First-principles data

Crystal, Symmetry, Case, Functional, Remark, Result
Si3N4, P63/m, "β-Si3N4-type structure, in tension along [2-1-13], other stresses relaxed", r²SCAN, -, interatomic distance of the most elongated Si-N neighbor pair at 12.5% strain in tension 1.803 Å; interatomic distance of the most elongated Si-N neighbor pair at 15% strain in tension 1.825 Å; interatomic distance of the most elongated Si-N neighbor pair at 17.5% strain in tension 1.852 Å; interatomic distance of the most elongated Si-N neighbor pair at 19.2% strain in tension 1.875 Å; interatomic distance of the most elongated Si-N neighbor pair at 20% strain in tension 1.884 Å
TaN(110)/FE-Hf0.5Zr0.5O2(001) (Pca2_1)/TaN(110) junction at zero bias (short circuit), -, "8 cation planes thick, ordered alloy, rock-salt TaN strained to fit the film, abrupt single-domain model, polarization counted from cubic fluorite, planes counted from the interface that the polarization points away from", r²SCAN+rVV10, not checked against measurements, PDOS of cation plane 1 at the Fermi level 0.049 per eV per cation; PDOS of cation plane 2 at the Fermi level 0.0024 per eV per cation; PDOS of cation plane 3 at the Fermi level 0.00019 per eV per cation; PDOS of cation plane 4 at the Fermi level 2.1e-05 per eV per cation; PDOS of cation plane 5 at the Fermi level 7.8e-05 per eV per cation; PDOS of cation plane 6 at the Fermi level 0.00096 per eV per cation
surface reaction MoH2* + H* ⟶ MoH* + H2* on the Mo(111) slab, -, -, harmonic transition-state theory on r²SCAN+rVV10//rev-vdW-DF2, the same calculation in rev-vdW-DF2 missed its lab check on barriers, "lg(k_f/s⁻¹) at 200 °C, site-normalised, unit coverages 0.6; lg(k_f/s⁻¹) at 300 °C, site-normalised, unit coverages 3.0; lg(k_f/s⁻¹) at 400 °C, site-normalised, unit coverages 4.7"
N occupying the oxygen site in amorphous 3:1:1 In-Ga-Zn oxide, -, "on the oxygen site formerly bound to gallium at 1.86 Å, zinc at 2.06 Å and indium at 2.34 and 2.48 Å, Fermi energy at the conduction band edge, with respect to ½N2 and ½O2", DD-PBE0, "a learned potential made the glass; not checked against measurements, and a related check on crystals missed; a single hole may be bound too weakly; one site in one model", "defect formation energy, q = 0 4.66 eV"